When InCoFeTi in F-43m, cubic (lattice parameters set to TiFeCoAl values) is calculated with MACE-MPA-0 (machine-learned potential), the isotropic aggregate V_P is 6.718 km/s, the speed of sound (shear waves, polycrystal) is 3.511 km/s and the Debye temperature (elastic) is 506.6 K.